Computed values

Within HSE06 hybrid DFT, the Al–Al complex (Al$_{\mathrm{Ge}}$–Al$_{\mathrm{Ge}}$) in argutite (germanium(IV) oxide) (in its lowest form at each charge) (remark: the pair may not be bound; not checked against measurements) is found to have a minimum principal component of the elastic dipole tensor, charge state -2, Fermi level at the valence band maximum (positive for expansion) of -0.6 eV, a middle principal elastic dipole moment at charge -2, Fermi level at VBM (sign convention: positive expands the crystal) of 1.1 eV and a largest principal value of the elastic dipole tensor in charge state -2 with the Fermi level at the VBM (positive for lattice expansion) of 1.3 eV. Be on In's site next to Sn on In's site in zinc-blende InP in F-43m (in its lowest form at each charge) was studied in r2SCAN meta-GGA, where its algebraically smallest eigenvalue of P$_{ij}$, the elastic dipole tensor, in the 0 charge state (positive if the crystal expands) equals -10.7 eV, its second-largest principal component of the elastic dipole tensor for charge state 0 (positive if the defect expands the lattice) equals -10.6 eV and its largest principal value of the elastic dipole tensor in charge state 0 (positive for lattice expansion) equals -10.2 eV.